CaFeSiO4 (Pnma)
functional: r²SCAN+U
magnetic moment: 0.00 μB/atom

ZrNb₃ (Fm3̄m, No. 225)
functional: DFT-PBE
magnetic moment: 0.00 μB/atom